DFT results

## NaCaMn2(HPO4)2(PO4) (space group C2/c), (110) surface, ending in O over O and MnH2O, from the bulk band edges
r2SCAN+U results
ionization potential (IP): 6.36 eV

## orthorhombic InAsSe3 (space group Cmc21), (1 5 0) facet, top layer Se, then AsSe, from the bulk band edges
r2SCAN+rVV10 results
ionization potential (IP): 5.51 eV

## molysite (FeCl3) (space group R-3), (10-14) facet, top layer Cl, then FeCl2, from the bulk band edges
r2SCAN+U+rVV10 results
ionization potential (IP): 8.14 eV

## orthorhombic barium copper fluoride (Ba2CuF6) (space group Cmce), (1 1 0) facet, top layer F, then Ba, from the bulk band edges
HSE06 results
ionization potential (IP): 6.93 eV

## monoclinic calcium lanthanum ruthenium oxide (Ca2LaRuO6) (space group Pc), (1 0 -1) facet, top layer O, then O, O and Ca, from the bulk band edges
HSE06 results
ionization potential (IP): 6.20 eV

## orthorhombic potassium sodium gallium phosphide (K2NaGaP2) (space group Ibam), (0 1 0) facet, top layer K, then P, from the bulk band edges
HSE06 results
ionization potential (IP): 2.42 eV

## Sr2ZrTiO6 (space group I4/m), (110) surface, ending in Sr2O2 over O, from the bulk band edges
HSE06 results
ionization potential (IP): 4.92 eV

## orthorhombic sodium zinc chloride (Na2ZnCl4) (space group Pnma), (0 1 0) facet, top layer half a layer of Na, then Cl, from the bulk band edges
HSE06 results
ionization potential (IP): 7.95 eV